DFT results

Compound & Symmetry & Case & Method & Remark & Anharmonic fundamental wavenumber (along this mode alone) [cm-1] & Anharmonic first-overtone wavenumber [cm-1] & Anharmonic fundamental wavenumber (with D in place of H) [cm-1] & Anharmonic H/D wavenumber ratio & Anharmonic change of the wavenumber (from the harmonic one) [%] \\
\hline
cubic BAs & - & pair made of a vacancy on the B sublattice and the H interstitial, charge 0, C3v symmetry, local vibrational mode: the highest of 2, mainly a stretch of As-H & r²SCAN & the curve has a second well; the neighbours' giving way would lower it by roughly 1% & 1904 & 3509 & 1407 & 1.353 & -10.8 \\
zinc-blende CdTe & F-43m & In on Cd's site next to interstitial H, charge 0, C3v symmetry, local vibrational mode: the highest of 3, mainly a stretch of In-H & r²SCAN & - & 1549 & 3045 & 1111 & 1.395 & -3.4 \\